Calculated properties

PbV2O10P2 (P21/c, monoclinic) / r2SCAN+U / separation of the two highest valence bands in the VBM spin channel: 0.00 eV
TlCeP2Se6 (P21/c) / r2SCAN+rVV10 / separation of the two highest valence bands in the VBM spin channel: 0.00 eV / energy distance to the opposite-spin VBM: 0.41 eV